Computed values

Crystal	Symmetry	Case	Functional	Range of the isomer shifts of ¹¹⁹Sn's sites [mm/s]	Quadrupole splitting of ¹¹⁹Sn [mm/s]
YPd15Sn4	No. 123	element: Sn	DFT (r2SCAN)	0.03	0.07